Simulation summary

Compound  Symmetry  System  Method  E_surf [J m-2]
(101)-oriented Zn₃Ni₂Rh surface  P4/mmm  film thickness 5.5 Å  r2SCAN  2.12